With r²SCAN+rVV10, we obtain for the etch step (*Si)GeCl3 + Cl(g) → *Si• + GeCl4(g) (Cl• breaking the last Ge-Si back bond, from the Ge side; once the site has reacted with 2 Cl2) on Si₀.₅Ge₀.₅(100)-(2×1) surface, each dimer atom capped by one Cl (initial first coordination shell of one Ge: Cl at 2.17, 2.18, 2.19 Å and Si at 2.53 Å, in-plane cell area 1.22 nm²) (remark: not checked against measurements; includes the strain of a crowded layer; one random arrangement of the alloy) a ΔE_des of the gaseous product of 0.34 eV.

Calculations on an O atom (bonded to 1 In, 1 Ga and 2 Zn; 2.94 Å from the defect) at interstitial H (charge +1; as a hydroxyl; nearest metals Zn at 2.4 Å, Zn at 2.4 Å, In at 2.6 Å, Ga at 2.7 Å and In at 2.9 Å) in amorphous indium gallium zinc oxide with an atomic ratio of In:Ga:Zn = 5:1:6 with HSE06 on r²SCAN geometries (remark: such values missed their lab check; a learned potential made the glass; the sign means little, as η is near 1) yield a ¹⁷O NMR quadrupolar coupling parameter C_Q of 1.70 MHz.

With HSE06, we obtain for Mg on Hf's site next to Sc on Hf's site in HfO2 (space group Pca21) (charge 0, spin 1/2, about C1 symmetry, nucleus: Hf with 7 O at 2.05 to 2.21 Å, 2.16 Å from the atom with the most spin) (remark: a lower, rearranged state exists; the electron may be partly the host's own; the isotropic part lacks core polarization) a ¹⁷⁷Hf HFC principal value A_ii (lowest in magnitude) of -17.6 MHz, an intermediate-magnitude principal value of the ¹⁷⁷Hf hyperfine tensor of -18.9 MHz and a ¹⁷⁷Hf principal hyperfine coupling constant (largest in magnitude) of -19.6 MHz.

Calculations on the ligand transfer F* + SiH4 → H* + SiH3F, which hands H to a top Zn atom (originally bonded to 4 F and 1 O) on fluorinated wurtzite ZnO(10-10), with 11.9 F per nm² (1.34 nm² cell) with HSE06-D3(BJ)//r²SCAN+rVV10 (remark: r2SCAN+rVV10 missed its lab check on barriers; the surface is metastable, as it has a lower form) yield an E(TS) − E(adsorbed state) of 0.65 eV, a saddle-point energy relative to the separated reactants of 0.31 eV, an E_a,rev (from the adsorbed products) of 0.71 eV and an overall activation barrier including product desorption (maximum energy increase from any state to a subsequent one) of 0.65 eV.

With ωB97M-V//ωB97X-D3(BJ), we obtain for the reactant complex of the gas-phase ligand exchange BCl3 + Si(CH3)3(N(CH3)2) → BCl2N(CH3)2 + SiCl(CH3)3 (multiplicity = 1) (remark: not checked against measurements) a H − H(separated reactants) at 298 K of -112.9 kJ mol⁻¹.

With HSE06, we obtain for Co substituting for Mg in MgO (charge +2, spin 1/2, about D3d symmetry, nucleus: Mg with 6 O at 2.07 to 2.13 Å, 2.99 Å from the atom with the most spin, mean of 12 alike) (remark: the isotropic part lacks core polarization) an isotropic HFCC of magnesium-25 of -0.62 MHz and an anisotropic ²⁵Mg hyperfine coupling constant b (A∥ = a + 2b) of -0.24 MHz.

With r²SCAN on HSE06 geometries, we obtain for Ti on In's site next to Zn on In's site in bixbyite In2O3 (space group Ia-3) (charge +1, spin 1/2, on the In site with 6 O at a mean 2.19 Å and the In site with 6 O at a mean 2.19 Å, about C1 symmetry, nucleus: Ti with 6 O at 1.88 to 2.16 Å, part of the defect, 5.7 Å from the atom with the most spin) (remark: a lower, rearranged state exists) a spin-up minus spin-down electron count in the atom's Voronoi cell of -0.001 electrons.

With HISS, we obtain for an O vacancy near the interface between amorphous Al₂O₃ and monolayer WSe₂, Al₂O₃ on top (1.7 Å from interface 1 on the amorphous Al₂O₃ side) (remark: one site in one model; a metastable level in HSE06; a lower structure may be missing; the same calculation in HSE06 missed its lab check) a defect level (+2/+1) above the valence band edge of monolayer WSe₂ of 0.52 eV.